Computed values

Q: What does revPBE+D3(BJ) give for a (110) slab of Ca3BN3 [P4/mmm] (12.5 Å film) (remark: doubtful: it includes the strain energy of another functional's geometry)?
A: The E_surf is 1.00 J m⁻².

Task: estimate the PET-MAD-S 1.6 (machine-learned potential) result for a neutral vacancy on the Ge sublattice (site 4 of 7) in ordered Sn0.125Ge0.875 [P3m1] (32-atom cell, Sn-rich).
Answer: defect formation enthalpy ΔHf 2.61 eV